Computed values

We ran r2SCAN+rVV10 on a gain peak (mostly the Si-H stretch of SiH bonded to two N and O) in the infrared difference spectrum (after less before, reacting groups only, field normal to the surface, 20 cm-1 line width) of the step Hf-O-H* + SiH(NMe2)3 → Hf-O-SiH(NMe2)2* + HNMe2 (earlier: HfCl4 binds at O-H and loses Cl as HCl, then H2O replaces the grafted group's Cl with OH, releasing HCl (three times)) on α-cristobalite SiO2(101) with 4.9 single silanols per nm² (1.6 nm² cell) (remark: not checked against measurements; the product may have lower forms) and found that its IR intensity gained per cell (single-line equivalent at equal height) is 55 km/mol.